First-principles data

| Crystal | Space group | Case | Theory | Remark | Energy of formation [eV] |
|---|---|---|---|---|---|
| Sc10In3Te3 | P-62m | neutral Sc vacancy (next to 3 In, 10 Sc and 2 Te), 32-atom cell, from the pure elements | MACE-MPA-0 (machine-learned potential) | - | 1.88 |
| Sr-Ir-Pt compound Sr₆IrPt | P-31c, #163 | neutral Pt-on-Ir antisite (Pt_Ir), pure-element reservoirs, 32-atom supercell | DFT-PBEsol | - | -1.47 |
| Ru-Ir compound RuIr₇ | Fm-3m, #225 | neutral Ru-on-Ir antisite (Ru_Ir) (next to 12 Ir), Ir-rich case, periodic cell with 32 atoms | DFT-HSE06 | doubtful: it includes the strain energy of another functional's geometry | 0.01 |
| technetium chloride TcCl₃ | C2/m, #12 | neutral Cl self-interstitial (Clᵢ), Cl-rich case, periodic cell with 32 atoms | DFT-HSE06 | doubtful: it includes the strain energy of another functional's geometry | 2.79 |
| manganese palladium antimonide Mn₃Pd₁₂Sb | P4/mmm, #123 | neutral Pd monovacancy (V_Pd) (site 1 of 5), pure-element reservoirs, 32-atom supercell | DFT-r2SCAN | - | 1.51 |
| ruthenium silver oxide RuAgO₄ | C2/c, #15 | neutral O monovacancy (V_O) (site 2 of 2), pure-element reservoirs, 24-atom supercell | DFT-HSE06 | doubtful: it includes the strain energy of another functional's geometry | 1.05 |
| InGaAl2P4 | Pmm2 | neutral Al interstitial, 64-atom cell, from the pure elements | MS1 | doubtful: it includes the strain energy of another functional's geometry | 3.14 |
| Ge8S3Se4Te | Pm | neutral Se vacancy (site 4 of 4), 32-atom cell, from the pure elements | LAK | doubtful: it includes the strain energy of another functional's geometry | 1.94 |
| ordered Cd₀.₁₂₅Zn₀.₈₇₅S₀.₈₇₅Se₀.₁₂₅ | Pm, #6 | neutral S monovacancy (V_S) (site 4 of 7), pure-element reservoirs, 32-atom supercell | DFT-r2SCAN | - | 3.99 |
| potassium lead iridium hydride KPbIrH₆ | P3m1, #156 | neutral Pb monovacancy (V_Pb), pure-element reservoirs, 72-atom supercell | DFT-HSE06 | doubtful: it includes the strain energy of another functional's geometry | 2.71 |
| Rb-Cd-Pb compound Rb₂CdPb | Cmcm, #63 | neutral Rb self-interstitial (Rbᵢ), pure-element reservoirs, 32-atom supercell | DFT-PBEsol | doubtful | 0.82 |
| Ta2RuFe3 | P63/mmc | neutral Ta-on-Ru antisite, 36-atom cell, from the pure elements | DFT-r2SCAN | - | 0.35 |
| Ti2CoNi2Si10 | R-3m | neutral Ni vacancy, 45-atom cell, from the pure elements | DFT-PBEsol | - | 2.50 |
| MgScS2 | R-3m | neutral Mg vacancy, 28-atom cell, from the pure elements | DFT-HSE06 | doubtful: it includes the strain energy of another functional's geometry | -0.68 |
| Ta-W-Mo compound Ta₅W₅Mo₂ | C2/m, #12 | neutral Ta monovacancy (V_Ta) (next to 2 Mo, 6 Ta and 6 W), pure-element reservoirs, 36-atom supercell | DFT-PBEsol | - | 4.42 |
| ZrFe5Ga7 | Cm | neutral Fe vacancy (next to 3 Fe and 7 Ga), 26-atom cell, from the pure elements | SevenNet-0 (machine-learned potential) | - | 0.86 |
| scandium tin antimonide Sc₅Sn₂Sb | I4/mcm, #140 | neutral interstitial H atom (Hᵢ), pure-element reservoirs, 32-atom supercell | DFT-HSE06 | doubtful: it includes the strain energy of another functional's geometry | -0.98 |
| Au4In3Sb | I4/mmm | neutral Au vacancy (next to 4 In and 2 Sb), 32-atom cell, from the pure elements | PET-MAD-S 1.6 (machine-learned potential) | - | 0.28 |
| ordered GaTe₀.₃₇₅Se₀.₆₂₅ | Cm, #8 | neutral interstitial Cu atom (Cuᵢ), pure-element reservoirs, 32-atom supercell | rVV10 | - | 1.48 |
| MgCdZn5O7 | R3m | neutral Cd-on-Zn antisite (site 1 of 5), 42-atom cell, from the pure elements | SevenNet-l3i5 (machine-learned potential) | - | 1.04 |
| Mo-Rh compound MoRh₂ | Cmcm, #63 | neutral Mo-on-Rh antisite (Mo_Rh) (next to 4 Mo and 8 Rh), Rh-rich case, periodic cell with 36 atoms | DFT-HSE06 | doubtful: it includes the strain energy of another functional's geometry | 1.37 |
| TaNbCN | P63mc | neutral Nb-on-Ta antisite, 32-atom cell, from the pure elements | DFT-HSE06 | doubtful: it includes the strain energy of another functional's geometry | 0.00 |
| ordered Mg₀.₂₅Hg₀.₂₅Zn₀.₅Te | P3m1, #156 | neutral Mg monovacancy (V_Mg), pure-element reservoirs, 32-atom supercell | DFT (LDA) | - | 3.24 |
| ordered InP₀.₅As₀.₅ | Pmm2, #25 | neutral In monovacancy (V_In) (site 2 of 5), pure-element reservoirs, 32-atom supercell | MACE-MPA-0 (machine-learned potential) | - | 3.12 |